With PBEsol, quasi-harmonic to first order, we obtain for Heusler LuNi2Sn [Fm-3m] a mean linear thermal expansivity at 300 K calculated with the PBEsol functional of 15.3 ppm/°C, an average linear thermal expansion coefficient from 300 to 1000 K calculated with PBEsol of 15.7 ppm/°C, an average Grüneisen parameter at 300 K (PBEsol) of 2.34 and a thermal pressure coefficient αK_T at 300 K (PBEsol) of 6.07 MPa/K.

Calculations on NdScNi<sub>4</sub> [No. 216] with PBEsol, quasi-harmonic to first order yield a mean linear thermal expansivity at 300 K calculated with the PBEsol functional of 12.7 ppm/°C, an average linear thermal expansion coefficient from 300 to 1000 K calculated with PBEsol of 13.4 ppm/°C, an average Grüneisen parameter at 300 K (PBEsol) of 1.86 and a thermal pressure coefficient αK_T at 300 K (PBEsol) of 5.13 MPa/K.